First-principles data

GGA-PBEsol run on Co2 Ni1 Pd1 (space group No. 119) finished: density of electronic states g(E) within roughly 0.4 eV on either side of the Fermi level = 1.142 states/eV per atom, spin polarisation near the Fermi level = -69.94 %, maximum atom-resolved spin moment = 1.820 Bohr magnetons
GGA-PBEsol run on C1 Sb3 Zr5 (space group No. 193), O_i×, 36 atoms/cell finished: density of electronic states g(E) within roughly 0.4 eV on either side of the Fermi level = 0.500 states/eV per atom
HSE run on Al6 Ba1 Rh1 (space group No. 123), v_Al× (next to 3 Al and 2 Rh), 32 atoms/cell finished: density of electronic states g(E) within roughly 0.4 eV on either side of the Fermi level = 0.348 states/eV per atom
LDA run on YPd9In2 (space group P4/mmm), Ag substituting for Pd (site 4 of 4), 1 in 18 finished: density of electronic states g(E) within roughly 0.4 eV on either side of the Fermi level = 0.605 states/eV per atom
HSE run on Ru2 W1 (space group No. 141) finished: density of electronic states g(E) within roughly 0.4 eV on either side of the Fermi level = 0.564 states/eV per atom
HSE03 run on B1 C3 Sc3 (space group No. 123), v_B×, 28 atoms/cell finished: density of electronic states g(E) within roughly 0.4 eV on either side of the Fermi level = 0.248 states/eV per atom
HSE run on As3 Au1 La2 Rh4 (space group No. 115), v_Rh× (site 2 of 3), 30 atoms/cell finished: density of electronic states g(E) within roughly 0.4 eV on either side of the Fermi level = 0.386 states/eV per atom
LDA run on Pd1 S6 Ta2 (space group No. 12) finished: density of electronic states g(E) within roughly 0.4 eV on either side of the Fermi level = 0.138 states/eV per atom
HSE run on Bi1 In1 (space group No. 10) finished: density of electronic states g(E) within roughly 0.4 eV on either side of the Fermi level = 0.444 states/eV per atom
MS-PBEl run on Cl6 Tc1 Tl2 (space group No. 225), Tl_Tc×, 36 atoms/cell finished: density of electronic states g(E) within roughly 0.4 eV on either side of the Fermi level = 0.654 states/eV per atom
GGA-PBEsol run on HfPtAl (space group P-62c), Au substituting for Pt (9-fold site), 1 in 12 finished: density of electronic states g(E) within roughly 0.4 eV on either side of the Fermi level = 0.392 states/eV per atom
r²SCAN run on Pt2Al (space group Pnma) finished: density of electronic states g(E) within roughly 0.4 eV on either side of the Fermi level = 0.342 states/eV per atom
r²SCAN run on Ta2AlC MAX phase (space group No. 194) finished: density of electronic states g(E) within roughly 0.4 eV on either side of the Fermi level = 0.302 states/eV per atom
OFR2 run on Ga1 Ti2 (space group No. 139) finished: density of electronic states g(E) within roughly 0.4 eV on either side of the Fermi level = 0.724 states/eV per atom
BEEF-vdW run on La10 O3 Sn4 (space group No. 139), Bi_Sn (9-fold site), 1-in-8 replacement finished: density of electronic states g(E) within roughly 0.4 eV on either side of the Fermi level = 0.990 states/eV per atom
r²SCAN run on Al4 Ca2 Pd1 Zn3 (space group No. 115), Zn_Al× (site 3 of 3), 30 atoms/cell (remark: doubtful) finished: density of electronic states g(E) within roughly 0.4 eV on either side of the Fermi level = 0.438 states/eV per atom
mTASK run on La2Pd3AgGe4 (space group P-4m2), neutral Ge-on-Pd antisite (5-fold site), 30-atom cell finished: density of electronic states g(E) within roughly 0.4 eV on either side of the Fermi level = 0.364 states/eV per atom
SG4 run on N8 Ta1 Y3 Zr3 (space group No. 166), Nb_Zr, 1-in-12 replacement finished: density of electronic states g(E) within roughly 0.4 eV on either side of the Fermi level = 0.172 states/eV per atom
r2SCAN+SOC run on Sc3AgAl3Ge2 (space group P31m), neutral Al-on-Sc antisite, 27-atom cell finished: density of electronic states g(E) within roughly 0.4 eV on either side of the Fermi level = 0.456 states/eV per atom
r²SCAN run on Mg3Au2In3Ge (space group Cm) finished: density of electronic states g(E) within roughly 0.4 eV on either side of the Fermi level = 0.313 states/eV per atom
GGA-PBEsol run on Al1 Ir1 Mo4 Nb2 (space group No. 6), Ir_Nb× (site 1 of 2), 32 atoms/cell finished: density of electronic states g(E) within roughly 0.4 eV on either side of the Fermi level = 0.892 states/eV per atom
HSE run on Mo2 Nb1 O10 V1 (space group No. 99), Va_O× (next to 1 Mo and 1 V), 28 atoms/cell finished: density of electronic states g(E) within roughly 0.4 eV on either side of the Fermi level = 0.004 states/eV per atom, cell spin magnetic moment = 4 Bohr magnetons, maximum atom-resolved spin moment = 1.485 Bohr magnetons
LDA run on Ga1 Sn3 Zr5 (space group No. 193), Al_Sn, 1-in-12 replacement finished: density of electronic states g(E) within roughly 0.4 eV on either side of the Fermi level = 0.677 states/eV per atom
r²SCAN run on Bi1 Ge2 Y2 (space group No. 127), Cd_Bi, 1-in-6 replacement finished: density of electronic states g(E) within roughly 0.4 eV on either side of the Fermi level = 0.446 states/eV per atom